At the r2SCAN+rVV10 level, Au_5 cluster adsorbed on Cu(111) (lowest-energy non-flat-lying structure) shows a shortest Au-Au distance within the cluster of 2.69 Å, a shortest distance to a surface Cu atom of 2.48 Å, a net Bader charge on the cluster of -1.06 e, a net Hirshfeld spin moment on the cluster of 0.0 μB and an adhesion energy against the free cluster frozen in this shape (positive if bound) of 9.65 eV.